Computed values

Sc2YGaN4 (Pmmm)
functional: SCAN
remark: doubtful
electron band mass: 0.28 m0

HfZrO4 (I41/a), (110) surface, 5.4 Å film
functional: DFT-PBEsol
IP: 5.29 eV

TaNbAsP (Imm2)
functional: rev-vdW-DF2
DOS near E_F (about ±0.4 eV): 0.234 states/eV per atom

Sc2CS (P3m1)
functional: HSE03
calculated lowest direct bandgap: 1.942 eV

lacunar spinel GaMo4S8(001) slab (F-43m, no. 216), 14.5 Å thick
functional: r2SCAN+D3(BJ)-ATM
DOS near E_F (about ±0.2 eV): 0.263 states/eV per atom
spin polarization P close to the Fermi level: -43.80 %
maximum site-projected spin moment: 0.179 Bohr magnetons

AuSb2 (Pa-3), P substituting for Sb, 1 in 16
functional: DFT-PBEsol
substitutional energy: 0.46 eV

NaLi2S3 (Amm2)
functional: PET-OMat-S (machine-learned potential)
Γ-point frequency of the computational cell's topmost phonon branch: 474.7 cm-1

Ga8S4SeTe3, nanosheet
functional: MS2
remark: doubtful
IP: 5.50 eV

Pb2SSe (R-3m), (11-20) surface, 4.2 Å film
functional: DFT-PBEsol
electron affinity χ: 3.18 eV

β-silicon nitride(0001) slab, 7.3 Å thick
functional: HSEsol
calculated bandgap energy: 3.22 eV
measured: bulk Si3N4 (amorphous): band gap = 5.0 eV (approximate value)

diamond cubic silicon, substitutional arsenic dopant (As_{Si}), sublattice concentration 1/32
functional: DFT-PBE
unit-cell parameter a: 5.469 Å
⟨d_NN⟩ (dopant site, 4-fold coordination): 2.443 Å
ΔV_atom/V_atom: 0.032 %

tantalum digermanide(001) slab (Fddd, no. 70), 8.9 Å thick
functional: PET-MAD-S 1.6 (machine-learned potential)
specific surface energy: 1.65 J/m^2

BiI4Li(110) slab (Imma, no. 74), 9.4 Å thick
functional: DFT-PBEsol
calculated lowest direct bandgap: 1.585 eV

indium antimonide, (100) thin film, film thickness ~12 Å
functional: rVV10
DOS near E_F (about ±0.2 eV): 0.353 states/eV per atom

WZ aluminum arsenide
functional: PET-OMat-S (machine-learned potential)
single-crystal elastic constant C44: 34.45 GPa

BiTaN2S (P-6m2), neutral N vacancy (4-fold site), 30-atom cell
functional: DFT-r2SCAN
remark: doubtful: the result may have an error that comes from the set-up or the analysis
mean outward displacement of first-shell atoms from the defect site: 0.288 Å